Within DFT (PBE), Zn incorporated on the Cu sublattice (Zn_Cu) (site 3 of 3) in PtCu3Sn4 [P2/m] (8.33% Zn substitution) is found to have a density of states within about 0.4 eV of the Fermi level of 0.375 states/eV per atom.

Within DFT (r2SCAN), Pb incorporated on the Mg sublattice (Pb_Mg) in MgSc2Ga2 [P4/mbm] (1/6 substitution) is found to have a density of states within about 0.4 eV of the Fermi level of 0.579 states/eV per atom.

TaSi [Fm-3m] was studied in DFT (r2SCAN), where its density of states within about 0.4 eV of the Fermi level equals 0.542 states/eV per atom.

Within DFT (PBEsol), Hf2TiCN2 [I4mm] is found to have a density of states within about 0.4 eV of the Fermi level of 0.309 states/eV per atom.

Within LAK, NbWC2 [P4/mmm] is found to have a density of states within about 0.4 eV of the Fermi level of 0.400 states/eV per atom.

Within DFT (r2SCAN), NiTi [P21/m] (-1.5% biaxial strain in the (010) plane) is found to have a density of states within about 0.4 eV of the Fermi level of 0.764 states/eV per atom.

TiCoSi [P-62m] was studied in DFT (PBE), where its density of states within about 0.4 eV of the Fermi level equals 0.741 states/eV per atom.

S substituting for N (next to 4 Mo and 2 Nb) in NbMoN2 [Imm2] (25% S) was studied in RPBE, where its density of states within about 0.4 eV of the Fermi level equals 0.311 states/eV per atom.

A neutral C monovacancy (V_C) in Hf4C3N [Pm-3m] (32-atom supercell) was studied in revTPSS, where its density of states within about 0.4 eV of the Fermi level equals 0.197 states/eV per atom.

monoclinic niobium ditelluride was studied in r2SCAN+D3(BJ), where its density of states within about 0.4 eV of the Fermi level equals 0.397 states/eV per atom.

Within DFT (PBEsol), Nb4V2C3N3 [C2/m] is found to have a density of states within about 0.4 eV of the Fermi level of 0.520 states/eV per atom.

Within r2SCAN+D3(BJ), Ba2CuHgS4 [P4/mmm] (remark: doubtful) is found to have a density of states within about 0.4 eV of the Fermi level of 0.112 states/eV per atom.

A neutral O monovacancy (V_O) (site 6 of 6) in Hf3NbO8 [Pmm2] (24-atom supercell) was studied in DFT (PBE) (remark: doubtful), where its density of states within about 0.4 eV of the Fermi level equals 0.319 states/eV per atom.

Within PBE+D3(BJ), a neutral Te-on-Ti antisite defect (Te_Ti) in ZrTi2SnTe8 [P2/m] (24-atom supercell) is found to have a density of states within about 0.4 eV of the Fermi level of 0.510 states/eV per atom.

Within DFT (PBE), L12 CuPt3 [Pm-3m] is found to have a density of states within about 0.4 eV of the Fermi level of 0.868 states/eV per atom.

Within DFT (PBEsol), N incorporated on the O sublattice (N_O) in silver(II) oxide [P42/mmc] (25% N substitution) is found to have a density of states within about 0.4 eV of the Fermi level of 0.414 states/eV per atom.